{"compound": "hexagonal LiC₆ (10-10) surface", "space_group": "P6/mmm, #191", "system": "3.7 Å slab", "method": "PBE+D3(BJ)", "WF [eV]": 6.30}
{"compound": "Ga₃Ta₂", "system": "thin (100)-oriented layer, parent-cubic {310} orientation, thickness of about 10 Å, with replacement of the outermost gallium by zinc", "method": "DFT-PBE", "WF [eV]": 4.08}
{"compound": "CsCl-type AgSc (110) surface", "system": "9.6 Å slab", "method": "PW91", "WF [eV]": 3.60}
{"compound": "orthorhombic Ti₂CN (010) surface", "space_group": "Pmmn, #59", "system": "8.5 Å slab", "method": "DFT-PBEsol", "WF [eV]": 3.54}
{"compound": "tetragonal AlRu₂Ta (110) surface", "space_group": "P4/mmm, #123", "system": "8.7 Å slab", "method": "DFT-r2SCAN", "WF [eV]": 4.70}
{"compound": "rhombohedral NiVF (11-20) surface", "space_group": "R3m, #160", "system": "3.9 Å slab", "method": "DFT-PBE", "WF [eV]": 4.09}
{"compound": "TaNbW3", "space_group": "I4mm", "system": "(110) surface, 6.8 Å film", "method": "DFT-PBEsol", "WF [eV]": 4.82}
{"compound": "trigonal AlRhCo (11-20) surface", "space_group": "P3m1, #156", "system": "6.7 Å slab", "method": "DFT-PBEsol", "WF [eV]": 4.36}
{"compound": "trigonal Cu₂Mn (0001) surface", "space_group": "P-3m1, #164", "system": "6.2 Å slab", "method": "DFT (LDA)", "remark": "doubtful", "WF [eV]": 5.55}
{"compound": "Ta2NbN3", "space_group": "Amm2", "system": "(010) surface, 8.8 Å film", "method": "DFT-PBEsol", "WF [eV]": 4.37}
{"compound": "monoclinic Zr₂S₂SeTe", "space_group": "Pm, #6", "system": "ultrathin sheet, N = 2 layers", "method": "DFT (LDA)", "WF [eV]": 5.23}
{"compound": "orthorhombic V₂Ti₂HfN₅ (001) surface", "space_group": "Immm, #71", "system": "22.4 Å slab", "method": "DFT-PBEsol", "WF [eV]": 3.08}
{"compound": "orthorhombic NiPtSi₂ (010) surface", "space_group": "Pmc2₁, #26", "system": "5.7 Å slab", "method": "DFT (LDA)", "WF [eV]": 5.03}
{"compound": "hexagonal RuMo (11-20) surface", "space_group": "P-6m2, #187", "system": "6.8 Å slab", "method": "DFT-PBEsol", "WF [eV]": 4.24}
{"compound": "monoclinic ZrHfSe₂Te₂", "space_group": "Cm, #8", "system": "ultrathin sheet, layer number N = 1", "method": "PBE+D3(BJ)", "WF [eV]": 4.81}
{"compound": "hexagonal PtSrAs (11-20) surface", "space_group": "P6₃/mmc, #194", "system": "6.5 Å slab", "method": "DFT-PBE", "WF [eV]": 3.61}
{"compound": "ilmenite-type NiMnO₃ (0001) surface", "system": "4.6 Å slab", "method": "DFT-PBE", "remark": "not the ground state", "WF [eV]": 5.19}
{"compound": "tetragonal MoNb₃CN₂ (100) surface", "space_group": "I4mm, #107", "system": "8.7 Å slab", "method": "DFT-r2SCAN", "WF [eV]": 3.31}
{"compound": "orthorhombic IrTiO₄ (010) surface", "space_group": "Cmmm, #65", "system": "9.8 Å slab", "method": "DFT-PBE", "WF [eV]": 5.79}
{"compound": "orthorhombic Co₃Mn (110) surface", "space_group": "Pmmm, #47", "system": "6.1 Å slab", "method": "DFT-PBE", "WF [eV]": 4.73}
{"compound": "orthorhombic NbTiO₄ (010) surface", "space_group": "Cmmm, #65", "system": "3.4 Å slab", "method": "DFT-PBE", "WF [eV]": 5.24}
{"compound": "FePt", "system": "thin (110)-oriented layer, thickness t ≈ 8 Å", "method": "DFT (LDA)", "WF [eV]": 5.32}
{"compound": "copper (Cu)", "system": "thin (001)-oriented layer, approx. thickness 7 Å, Al instead of the outermost Cu", "method": "DFT-PBE", "WF [eV]": 4.44}
{"compound": "orthorhombic NiFeB (010) surface", "space_group": "Ima2, #46", "system": "10.0 Å slab", "method": "DFT-r2SCAN", "WF [eV]": 3.85}